DFT results

crystal  space group  case  method  result
PtNiSi2  Pmn21  -  GGA-PBE  distance from nickel to the furthest atom in its first coordination sphere 2.834 Å
NiPtCoMn  No. 25  biaxial ε∥ = +0.5%, (100) plane  GGA-PBEsol  distance from nickel to the furthest atom in its first coordination sphere 2.672 Å; strain component in the direction normal to (100) -0.300 %